{"compound": "CaSc2S4", "space_group": "Pnma", "method": "r²SCAN with spin–orbit coupling", "intrinsic Seebeck coefficient at 900 K [μV/K]": -148}